Computed values

| Compound | Symmetry | Case | Method | Remark | Result |
|---|---|---|---|---|---|
| alpha-quartz SiO2 | - | nitrogen–fluorine defect pair (N(O)–F(i)), charge +1, spin 1/2, about C1 symmetry, nucleus: F with 1 N at 1.33 Å, part of the defect, 1.33 Å from the atom with the most spin | HSE | in a test radical the isotropic part was over 25% off the all-electron value | a_iso(¹⁹F) 177 MHz; axial component b of the fluorine-19 hyperfine interaction (A∥ = a_iso + 2b) 339 MHz |
| 4H-SiC | - | fluorine–fluorine defect pair (F(i)–F(i)), 4H polytype, charge -1, spin 1/2, about Cs symmetry, nucleus: F with 1 Si at 1.70 Å, part of the defect, 2.21 Å from the atom with the most spin, mean of 2 alike | PBEsol on HSE06 geometries | this charge is never the stable one; in a test radical the isotropic part was over 25% off the all-electron value | a_iso(¹⁹F) 297 MHz; axial component b of the fluorine-19 hyperfine interaction (A∥ = a_iso + 2b) 74.9 MHz |
| monoclinic HfO2 | P21/c | F on O's site next to N on O's site, charge -1, spin 1/2, on the O site with 4 Hf at a mean 2.20 Å and the O site with 3 Hf at a mean 2.08 Å, about C1 symmetry, nucleus: F with 3 Hf at 2.17 to 2.29 Å, part of the defect, 2.17 Å from the atom with the most spin | DD-PBE0 on HSE06 geometries | - | a_iso(¹⁹F) 16.0 MHz; axial component b of the fluorine-19 hyperfine interaction (A∥ = a_iso + 2b) 6.28 MHz; N↑ − N↓ in the atom's Voronoi cell 0.010 electrons |
| InGaZnO4 | P2/m, no. 10 | aluminum–fluorine defect pair (Al(Ga)–F(i)), Ga and Zn ordered in rows, charge 0, spin 1/2, about C1 symmetry, nucleus: F with 1 Al at 1.78 Å and 2 Zn at 1.97 to 2.13 Å, part of the defect, 2.18 Å from the atom with the most spin | r2SCAN on HSE06 geometries | in a test radical the isotropic part was over 25% off the all-electron value | a_iso(¹⁹F) 72.7 MHz; axial component b of the fluorine-19 hyperfine interaction (A∥ = a_iso + 2b) 101 MHz |
| diamond cubic Si | Fd-3m | interstitial C next to interstitial F, charge 0, spin 1/2, about Cs symmetry, nucleus: F with 1 Si at 1.66 Å, part of the defect, 2.7 Å from the atom with the most spin | DD-PBE0 on HSE06 geometries | sensitive to the k-mesh; rough, as it's sensitive to the k-mesh | a_iso(¹⁹F) -5.73 MHz; axial component b of the fluorine-19 hyperfine interaction (A∥ = a_iso + 2b) 1.20 MHz |
| θ-Al2O3 | - | fluorine-on-oxygen substitution (F(O)), charge 0, spin 1/2, on the O site with 3 Al at a mean 1.79 Å, about Cs symmetry, nucleus: F with 3 Al at 1.81 to 1.98 Å, part of the defect, 1.97 Å from the atom with the most spin | HSE | this charge is never the stable one; in a test radical the isotropic part was over 25% off the all-electron value | a_iso(¹⁹F) 1728 MHz; axial component b of the fluorine-19 hyperfine interaction (A∥ = a_iso + 2b) 114 MHz |